Within harmonic transition-state theory on RPBE//rev-vdW-DF2, H loss from adsorbed cyclopentadienyl to give cyclo[CCHCHCHCH]* and H* on Ir(100) is found to have a log10 of the forward rate constant in s⁻¹ (200 °C) of 0.7, a log10 of the forward rate constant in s⁻¹ (300 °C) of 2.9, a log10 of the forward rate constant in s⁻¹ (400 °C) of 4.5 and a log10 of the backward rate constant in s⁻¹ (300 °C, per site at unit coverages) of 7.1.
RuF₅* dissociation to RuF₄* + F* on O/Ru(0001) with 9.8 O atoms/nm² (1.02 nm² cell) was studied in harmonic transition-state theory on r2SCAN+rVV10//rev-vdW-DF2 (remark: the same calculation in rev-vdW-DF2 missed its lab check on clean surfaces' barriers; may be too fast, as any rise to the separated fragments isn't counted), where its log10 of the forward rate constant in s⁻¹ (200 °C) equals 2.6, its log10 of the forward rate constant in s⁻¹ (300 °C) equals 4.3, its log10 of the forward rate constant in s⁻¹ (400 °C) equals 5.5 and its log10 of the reaction probability per collision from the gas (300 °C, if the layer doesn't block it) equals 0.0.
Within harmonic transition-state theory on r2SCAN+rVV10//rev-vdW-DF2, the reaction Si3H8* + Br* → SiH3SiH2SiH2* + HBr* on Si-terminated hexagonal MoSi2(10-11) (remark: the same calculation in rev-vdW-DF2 missed its lab check on barriers; the surface itself rearranges) is found to have a log10 of the forward rate constant in s⁻¹ (200 °C, per site at unit coverages) of -7.8, a log10 of the forward rate constant in s⁻¹ (300 °C, per site at unit coverages) of -4.3 and a log10 of the forward rate constant in s⁻¹ (400 °C, per site at unit coverages) of -1.8.
the reaction TaBr* → Ta* + Br* on Al-terminated Al3Ta(110) precovered with 9.3 C per nm² (1.4 nm² cell) was studied in harmonic transition-state theory on RPBE//rev-vdW-DF2 (remark: the surface itself rearranges; an adsorbed state may be short-lived; the layer has a lower arrangement that the search missed; the search may have missed a lower arrangement of the layer; may include a further rebuilding of the surface), where its log10 of the forward rate constant in s⁻¹ (200 °C) equals -2.0, its log10 of the forward rate constant in s⁻¹ (300 °C) equals 0.5 and its log10 of the forward rate constant in s⁻¹ (400 °C) equals 2.3.
Within harmonic transition-state theory on optB88-vdW//rev-vdW-DF2, the reaction Al(C2H5)(Cp)* → Al(Cp)* + C2H5* on Al-terminated D023-ZrAl3(110) (remark: the same calculation in rev-vdW-DF2 missed its lab check on barriers; no saddle, as the path falls straight to the products) is found to have a log10 of the forward rate constant in s⁻¹ (200 °C) of 12.7, a log10 of the forward rate constant in s⁻¹ (300 °C) of 12.7, a log10 of the forward rate constant in s⁻¹ (400 °C) of 12.6 and a log10 of the backward rate constant in s⁻¹ (300 °C, per site at unit coverages) of 11.3.
the reaction TiCpCl3* + SiI3* → TiCpCl2* + SiClI3* on Si-terminated C49-TiSi2(021) (axes a < c < b) was studied in harmonic transition-state theory on rev-vdW-DF2 (remark: this method missed its lab check on barriers; an adsorbed state has a lower form, perhaps behind a barrier; the surface itself rearranges; an adsorbate has partly split; only an estimate, as no saddle converged; further bonds break past the saddle), where its log10 of the forward rate constant in s⁻¹ (200 °C, per site at unit coverages) equals 6.0, its log10 of the forward rate constant in s⁻¹ (300 °C, per site at unit coverages) equals 7.1 and its log10 of the forward rate constant in s⁻¹ (400 °C, per site at unit coverages) equals 7.8.
HfHNF* → HfNF* + H* on Hf/N-terminated HfN(100) was studied in harmonic transition-state theory on RPBE//rev-vdW-DF2, where its log10 of the forward rate constant in s⁻¹ (200 °C) equals 3.4, its log10 of the forward rate constant in s⁻¹ (300 °C) equals 5.2, its log10 of the forward rate constant in s⁻¹ (400 °C) equals 6.4 and its log10 of the backward rate constant in s⁻¹ (300 °C, per site at unit coverages) equals 8.5.
the reaction SiCl3OCH3* → SiCl2OCH3* + Cl* on Si-terminated ZrSi2(021) (axes c < a < b) was studied in harmonic transition-state theory on RPBE//rev-vdW-DF2 (remark: an adsorbed state has a lower form, perhaps behind a barrier; the saddle is mainly another motion than the bond's breaking; the reactant is unbound in this method, so this means little), where its log10 of the forward rate constant in s⁻¹ (200 °C) equals 3.8, its log10 of the forward rate constant in s⁻¹ (300 °C) equals 5.1 and its log10 of the forward rate constant in s⁻¹ (400 °C) equals 6.1.
Within harmonic transition-state theory on optB88-vdW//rev-vdW-DF2, the reaction Ni(PF3)3* → Ni(PF3)2* + PF3* on Al-terminated NiAl(100) (remark: the same calculation in rev-vdW-DF2 missed its lab check on barriers; only an estimate, as no saddle converged) is found to have a log10 of the forward rate constant in s⁻¹ (200 °C) of 7.4, a log10 of the forward rate constant in s⁻¹ (300 °C) of 8.6, a log10 of the forward rate constant in s⁻¹ (400 °C) of 9.4 and a log10 of the backward rate constant in s⁻¹ (300 °C, per site at unit coverages) of -12.4.
the elementary step cyclo[C(CH₃)(SiI₂)CHCHCHCH]* → cyclo[C(CH₃)(SiI)CHCHCHCH]* + I* on Si-terminated HfSi (210), axes b < c < a was studied in harmonic transition-state theory on RPBE//rev-vdW-DF2, where its log10 of the forward rate constant in s⁻¹ (200 °C) equals 13.0, its log10 of the forward rate constant in s⁻¹ (300 °C) equals 13.1, its log10 of the forward rate constant in s⁻¹ (400 °C) equals 13.1 and its log10 of the backward rate constant in s⁻¹ (300 °C, per site at unit coverages) equals 5.8.
Within harmonic transition-state theory on r2SCAN+rVV10//rev-vdW-DF2, the reaction AlH3(N(CH3)3)* → AlH2(N(CH3)3)* + H* on Al-terminated γ-TiAl(110) precovered with 3.7 N(CH3)2 per nm² (1.37 nm² cell) (remark: the same calculation in rev-vdW-DF2 missed its lab check on clean surfaces' barriers; the layer rearranges into a higher form than its reference, and a lower one may exist; an adsorbed state may be short-lived; the slab's lower magnetic state isn't used; may be too fast, as any rise to the separated fragments isn't counted) is found to have a log10 of the forward rate constant in s⁻¹ (200 °C) of 12.7, a log10 of the forward rate constant in s⁻¹ (300 °C) of 12.8 and a log10 of the forward rate constant in s⁻¹ (400 °C) of 12.9.
Within harmonic transition-state theory on optB88-vdW//rev-vdW-DF2, the reaction (Cp)* → cyclo[CCHCHCHCH]* + H* on Al/Cu-terminated θ-CuAl2(101) (remark: the same calculation in rev-vdW-DF2 missed its lab check on barriers) is found to have a log10 of the forward rate constant in s⁻¹ (200 °C) of -1.4, a log10 of the forward rate constant in s⁻¹ (300 °C) of 1.2, a log10 of the forward rate constant in s⁻¹ (400 °C) of 3.0 and a log10 of the backward rate constant in s⁻¹ (300 °C, per site at unit coverages) of 2.9.
AlH₂Cl* → AlH₂* + Cl* on Al/Ru-terminated RuAl(110) was studied in harmonic transition-state theory on r2SCAN+rVV10//rev-vdW-DF2 (remark: the same calculation in rev-vdW-DF2 missed its lab check on barriers; the slab's lower magnetic state isn't used), where its log10 of the forward rate constant in s⁻¹ (200 °C) equals -0.1, its log10 of the forward rate constant in s⁻¹ (300 °C) equals 2.1, its log10 of the forward rate constant in s⁻¹ (400 °C) equals 3.6, its log10 of the backward rate constant in s⁻¹ (300 °C, per site at unit coverages) equals 10.3 and its log10 of the reaction probability per collision from the gas (300 °C) equals 0.0.
the transfer of one hydrogen atom from CH₃CH(CH₃)OH* to the surface, leaving CH₃CH(CH₂)OH*, on Rh(111) initially covered with 1.9 Cp rings/nm² (1.57 nm² cell) was studied in harmonic transition-state theory on rev-vdW-DF2 (remark: this method missed its lab check on clean surfaces' barriers; may be too fast, as any rise to the separated fragments isn't counted), where its log10 of the forward rate constant in s⁻¹ (200 °C) equals 6.3, its log10 of the forward rate constant in s⁻¹ (300 °C) equals 7.4 and its log10 of the forward rate constant in s⁻¹ (400 °C) equals 8.1.
Within harmonic transition-state theory on optB88-vdW//rev-vdW-DF2, cleavage of a bond to I in SiIN(C(CH₃)(NCH₃))(CH₃)* forming SiN(C(CH₃)(NCH₃))(CH₃)* and I* on CoSi₂(110) terminated by a mixed Co/Si layer (remark: the same calculation in rev-vdW-DF2 missed its lab check on barriers; the barrier may be too low, as DFT didn't follow the whole path) is found to have a log10 of the forward rate constant in s⁻¹ (200 °C) of 8.7, a log10 of the forward rate constant in s⁻¹ (300 °C) of 9.3, a log10 of the forward rate constant in s⁻¹ (400 °C) of 9.8 and a log10 of the backward rate constant in s⁻¹ (300 °C, per site at unit coverages) of 4.0.
Within harmonic transition-state theory on optB88-vdW//rev-vdW-DF2, Ta(NH₂)I₄* + H* → Ta(NH₂)I₃* + HI* on the N-terminated ε-TaN(101̄1) surface (remark: the same calculation in rev-vdW-DF2 missed its lab check on barriers; the barrier may be far too high, as the path may not begin at the reactant's lowest pose; no saddle, and the path may rise further) is found to have a log10 of the forward rate constant in s⁻¹ (200 °C, per site at unit coverages) of -11.1, a log10 of the forward rate constant in s⁻¹ (300 °C, per site at unit coverages) of -6.9, a log10 of the forward rate constant in s⁻¹ (400 °C, per site at unit coverages) of -4.0 and a log10 of the backward rate constant in s⁻¹ (300 °C, per site at unit coverages) of 3.3.
the reaction SiH2I2* → SiH2I* + I* on Co/Si-terminated CoSi(100) precovered with 3.4 CH2CHCH2 per nm² (1.17 nm² cell) was studied in harmonic transition-state theory on rev-vdW-DF2 (remark: this method missed its lab check on clean surfaces' barriers; the layer rearranges into a higher form than its reference, and a lower one may exist; it may split as it lands; the barrier may be too high, as the path starts above the reactants' lowest state), where its log10 of the forward rate constant in s⁻¹ (200 °C) equals 5.3, its log10 of the forward rate constant in s⁻¹ (300 °C) equals 6.5 and its log10 of the forward rate constant in s⁻¹ (400 °C) equals 7.4.
Within harmonic transition-state theory on rev-vdW-DF2, the elementary step cyclo[CH₂CH₂CH₂CH₂CH₂]* → cyclo[CH₂CH₂CH₂CH₂CH]* + H* on η2-phase CuAl(001) with mixed Al/Cu termination (lattice setting b < c < a) (remark: this method missed its lab check on barriers) is found to have a log10 of the forward rate constant in s⁻¹ (200 °C) of 0.0, a log10 of the forward rate constant in s⁻¹ (300 °C) of 2.0, a log10 of the forward rate constant in s⁻¹ (400 °C) of 3.5, a log10 of the backward rate constant in s⁻¹ (300 °C, per site at unit coverages) of 1.1 and a log10 of the reaction probability per collision from the gas (300 °C) of -10.1.
the step Mo(acac)3* → Mo(acac)2* + acac* on the (110) face of molybdenum precovered by 1.1 acetylacetonate adsorbates per nm² (1.75 nm² cell, acac: acetylacetonate) was studied in harmonic transition-state theory on rev-vdW-DF2 (remark: this method missed its lab check on clean surfaces' barriers; the layer rearranges into a higher form than its reference, and a lower one may exist; the barrier may be far too high, as the path may not begin at the reactant's lowest pose; close to its periodic image, so may depend on the cell's size; the search may have missed a lower arrangement of the layer; no saddle, and the path may rise further; may be too fast, as any rise to the separated fragments isn't counted), where its log10 of the forward rate constant in s⁻¹ (200 °C) equals 6.3, its log10 of the forward rate constant in s⁻¹ (300 °C) equals 7.5 and its log10 of the forward rate constant in s⁻¹ (400 °C) equals 8.4.